Computed values

| compound | case | functional | remark | core-level Sb 3d5/2 binding-energy shift (relative to Sb bonded to 3 Si in gaseous Sb(SiMe3)3) [eV] |
|---|---|---|---|---|
| α-cristobalite SiO2(101) surface with 4.9 single silanol groups per nm² | Sb atom (in C6H18Cl2GeSbSi2; bonded to Ge and 2 Si) of the adsorbed product of the step O-GeCl3* + Sb(SiMe3)3 → O-GeCl2(Sb(SiMe3)2)* + SiMe3Cl (earlier: GeCl4 binds at O-H and loses Cl as HCl), surface coverage 0.61 nm⁻² | PBEsol ΔSCF on r2SCAN+rVV10 geometries | not checked against measurements; the product may have lower forms; less sure, as electrons probably drifted into a level that the hole pulls down | 0.91 |